{"compound": "zinc-blende BeO", "system": "biaxial ε∥ = +3%, (001) plane", "method": "PET-OMat-S (machine-learned potential)", "E_strained − E_unstrained [meV/atom]": 13.87, "mean in-plane normal stress in the tension-positive convention [GPa]": 10.60}
{"compound": "BaSr2Al4O9", "space_group": "R-3m", "method": "HLE17", "CBM effective mass [m0]": 0.54}
{"compound": "SnC7", "space_group": "P-43m", "method": "GGA-PBEsol", "atomic volume [Å3/atom]": 8.0}
{"compound": "Rb2HgO2", "space_group": "I4/mmm", "system": "biaxial ε∥ = -1%, (110) plane", "method": "GGA-PBEsol", "theoretical band gap [eV]": 2.14}
{"compound": "MgCdZn2Te3S", "space_group": "Cm", "method": "SevenNet-0+D3(BJ) (machine-learned potential)", "atomic volume [Å3/atom]": 28.2}
{"compound": "CsRbAuSb", "space_group": "P21/m", "system": "lattice fixed to that of CsRbAgSb", "method": "r2SCAN meta-GGA", "remark": "doubtful", "static εr": 11.7}
{"compound": "K2BrCl", "space_group": "P-6m2", "method": "DFT-LDA", "remark": "doubtful: it includes the strain energy of another functional's geometry", "alloy formation enthalpy from the P63/mmc parent compounds KCl and KBr [meV/atom]": 10.46}
{"compound": "LaMn2O6", "space_group": "P-31m", "method": "r2SCAN meta-GGA", "heat of formation [eV/atom]": -2.42}